{"compound": "YAlO₃", "space_group": "I4/mcm", "method": "PBEsol+D3(BJ)-ATM", "mean electron effective mass [m_e]": 0.62}
{"compound": "WSeTe", "space_group": "P6̄m2", "system": "ε_biax = +3% in the (0001) plane", "method": "LDA", "remark": "doubtful: the gap is so narrow that the bands may be inverted", "mean electron effective mass [m_e]": 0.44}
{"compound": "Sr₂ScNbO₆", "space_group": "Amm2", "system": "ε_biax = +3% in the (010) plane", "method": "WC", "mean electron effective mass [m_e]": 1.79}
{"compound": "LiBiO₃", "space_group": "R3̄c", "method": "PBEsol", "mean electron effective mass [m_e]": 0.54}